| Crystal | Symmetry | Theory | Result |
|---|---|---|---|
| HfZr3C4 (hafnium zirconium carbide) | Pm-3m | PBEsol | ρ 8.236 g cm⁻³; average distance from each atom to its closest neighbor 2.327 Å; a-axis lattice constant 4.655 Å; avg. distance from Zr to its 6 NNs 2.327 Å; avg. distance from Hf to its 6 NNs 2.327 Å |
| Ge1 Hf2 O8 Ti1 | P2 | PBEsol | ρ 6.782 g cm⁻³; average distance from each atom to its closest neighbor 1.927 Å; a-axis lattice constant 5.420 Å; lattice parameter b 5.435 Å; c-axis lattice parameter 5.702 Å; conventional unit-cell parameter β 118.0 degrees |
| Ga2Al2BiAs3 (gallium aluminum bismuth arsenide) | Fmm2 | PBEsol | ρ 5.222 g cm⁻³; average distance from each atom to its closest neighbor 2.495 Å; a-axis lattice constant 8.268 Å; lattice parameter b 8.277 Å; c-axis lattice parameter 11.66 Å; avg. distance from Bi to its 4 NNs 2.679 Å |
| La4Hf3O12 (lanthanum hafnium oxide) | R-3 | PBEsol | ρ 8.361 g cm⁻³; average distance from each atom to its closest neighbor 2.131 Å; a-axis lattice constant 5.777 Å; c-axis lattice parameter 26.45 Å; avg. distance from Hf to its 6 NNs 2.084 Å |
| CrMoO6 (chromium molybdenum oxide) | P4cc | PBEsol | ρ 4.016 g cm⁻³; average distance from each atom to its closest neighbor 1.713 Å; a-axis lattice constant 4.897 Å; c-axis lattice parameter 8.414 Å; avg. distance from Cr to its 5 NNs 1.743 Å |
| BaCaW2O8 | I-4 | PBEsol | ρ 6.355 g cm⁻³; average distance from each atom to its closest neighbor 1.920 Å; a-axis lattice constant 5.440 Å; c-axis lattice parameter 11.89 Å; avg. distance from Ca to its 8 NNs 2.532 Å; avg. distance from Ba to its 8 NNs 2.661 Å |
| SnGeSc4Te8 | C222 | PBE | ρ 5.458 g cm⁻³; average distance from each atom to its closest neighbor 2.907 Å; a-axis lattice constant 8.445 Å; lattice parameter b 11.87 Å; c-axis lattice parameter 8.450 Å; avg. distance from Ge to its 6 NNs 2.947 Å |
| Ge1 Mg8 Si3 | Pm-3m | PBE | ρ 2.255 g cm⁻³; average distance from each atom to its closest neighbor 2.758 Å; a-axis lattice constant 6.372 Å; avg. distance from Si to its 8 NNs 2.757 Å; avg. distance from Ge to its 8 NNs 2.767 Å |
| YScAl3N5 (yttrium scandium aluminum nitride) | Cm | PBEsol | ρ 4.628 g cm⁻³; average distance from each atom to its closest neighbor 2.066 Å; a-axis lattice constant 10.08 Å; lattice parameter b 3.034 Å; c-axis lattice parameter 7.562 Å; conventional unit-cell parameter β 117.9 degrees |
| intermetallic Nb6AlIn | Pm-3 | r²SCAN | ρ 8.058 g cm⁻³; average distance from each atom to its closest neighbor 2.625 Å; a-axis lattice constant 5.243 Å; avg. distance from Al to its 12 NNs 2.909 Å; avg. distance from In to its 12 NNs 2.953 Å |
| Hg4 Mg3 S4 Te6 Zn3 | Pm | PBEsol | ρ 5.762 g cm⁻³; average distance from each atom to its closest neighbor 2.584 Å; a-axis lattice constant 7.465 Å; lattice parameter b 4.288 Å; c-axis lattice parameter 17.89 Å; conventional unit-cell parameter β 98.50 degrees |
| C2 Hf2 N1 Zr1 | C2 | PBE | ρ 10.80 g cm⁻³; average distance from each atom to its closest neighbor 2.310 Å; avg. distance from N to its 6 NNs 2.325 Å; avg. distance from C to its 6 NNs 2.315 Å |